Simulation summary

[rev-vdW-DF2] Hf3Ru2Pd [P4/mmm], (110) surface, 9.0 Å film: N(E) within ~0.2 eV of EF = 0.693 states/eV per atom
[LDA] Mo2Se3Te [No. 6], two-dimensional crystal, 1 layer: N(E) within ~0.2 eV of EF = 0.195 states/eV per atom
[BEEF-vdW] CuIn4Pt2 [No. 166]: N(E) within ~0.2 eV of EF = 0.438 states/eV per atom
[r2SCAN] Ba2N2F [C2/c], (010) surface, 4.1 Å film: N(E) within ~0.2 eV of EF = 0.439 states/eV per atom
[LDA] Mo5Ag [P2/m]: N(E) within ~0.2 eV of EF = 0.618 states/eV per atom
[PBEsol] AsNV2 [No. 194]: N(E) within ~0.2 eV of EF = 0.721 states/eV per atom, G_VRH = 103.9 GPa, Hill-averaged Young's modulus = 270.0 GPa, elastic stiffness c11 = 336.0 GPa, elastic stiffness c12 = 150.2 GPa, elastic stiffness c13 = 170.0 GPa
[r²SCAN+SOC] PdRh2 [No. 139]: N(E) within ~0.2 eV of EF = 1.706 states/eV per atom, average vF = 3.325 10⁵ m/s
[optB86b-vdW] α-B2Mo (11-20) [No. 191], 4.5 Å film: N(E) within ~0.2 eV of EF = 0.583 states/eV per atom
[HSE06] Mo2NbTa (010) [No. 35], 9.2 Å film: N(E) within ~0.2 eV of EF = 0.701 states/eV per atom
[HSEsol+SOC] PdAu2Al6 [Immm], (001) surface, 6.3 Å film (remark: doubtful): N(E) within ~0.2 eV of EF = 0.351 states/eV per atom
[r2SCAN] Zr2S [P-3m1], (11-20) surface, 3.5 Å film: N(E) within ~0.2 eV of EF = 1.550 states/eV per atom
[PBEsol] IrRh2Sc3Sn3 [No. 189]: N(E) within ~0.2 eV of EF = 0.663 states/eV per atom, G_VRH = 44.16 GPa, Hill-averaged Young's modulus = 119.1 GPa, elastic stiffness c11 = 216.6 GPa, elastic stiffness c12 = 121.1 GPa, elastic stiffness c13 = 111.7 GPa
[optB86b-vdW] Ir2CoAl4 [R-3m], (0001) surface, 6.6 Å film: N(E) within ~0.2 eV of EF = 0.530 states/eV per atom
[PBEsol] CoCr2Ge (110) [No. 216], 4.0 Å film (remark: doubtful): N(E) within ~0.2 eV of EF = 0.912 states/eV per atom, largest local magnetic moment (spin contribution) = 1.620 μB
[PBEsol] RhSrZn [No. 129]: N(E) within ~0.2 eV of EF = 0.466 states/eV per atom, G_VRH = 22.12 GPa, Hill-averaged Young's modulus = 55.63 GPa, elastic stiffness c11 = 105.2 GPa, elastic stiffness c12 = 25.53 GPa, elastic stiffness c13 = 20.76 GPa
[r²SCAN+SOC] BaIr [No. 194]: N(E) within ~0.2 eV of EF = 1.306 states/eV per atom